Simulation summary

With r2SCAN meta-GGA, we obtain for tetragonal PdCu6Au [P4/mmm, no. 123] an elastic tensor component C11 of 213 GPa, an elastic tensor component C12 of 141 GPa, an elastic tensor component C13 of 144 GPa, an elastic tensor component C33 of 210 GPa, an elastic tensor component C44 of 88.0 GPa and an elastic tensor component C66 of 83.9 GPa.